Computed values

Formula	System	Method	Remark	BDE(0 K) [eV]
gas-phase dissociation TaCl5(py) → TaCl4(py) + Cl	py: pyridine	PBE0-D3(BJ)//ωB97X-D3(BJ)	not checked against measurements	3.73